DFT results

Sr$_{2}$Co$_{2}$As$_{3}$ [No. 12] by DFT (PBE) -> cell volume per atom 21.9 A^3/atom
ScSiGe [No. 63] by SOGGA -> cell volume per atom 17.0 A^3/atom